Ga2AlP3 (I-4m2)
functional: r²SCAN
shear elastic modulus: 56 GPa
modulus of elasticity: 138 GPa

parkerite-type Ni3Bi2Se2
functional: r2SCAN+rVV10
unscreened plasma frequency along a: 3.94 eV
ω_p (E ∥ b): 3.66 eV
plasma frequency ω_p along c: 3.70 eV
plasma frequency maximized over polarization directions: 3.97 eV

MgZrO3 (R3c)
functional: r²SCAN
mass density: 4.74 g/cm^3
energy relative to the most stable decomposition products: 49 meV per atom
atomization energy per atom: 6.56 eV per atom

trirutile Cr2WO6
functional: r2SCAN+U, with HSE06's ε∞
highest Γ-point phonon frequency including LO–TO splitting: 861 1/cm